Calculated properties

PET-MAD-S 1.6 (machine-learned potential) predicts that monoclinic Ba2BiTaO6 (uniaxially strained by +1% along [100]) has a total energy per atom referenced to zero strain of 0.782 meV atom⁻¹ and a σ (uniaxial, tension positive) of 1.589 GPa.